Calculated properties

DFT-LDA gives SnGeS₂ [Pmn2₁] a cell volume per atom of 21.0 Å³ per atom.

r2SCAN meta-GGA predicts that NbP [I41md] (-0.8% uniaxial strain along [110]) has a cell volume per atom of 15.9 Å³ per atom.

vdW-DF2 predicts that Hf2NSe [Pmm2] has a cell volume per atom of 17.4 Å³ per atom.

MACE-MPA-0 (machine-learned potential) gives VOF [P2₁/c] a cell volume per atom of 10.7 Å³ per atom.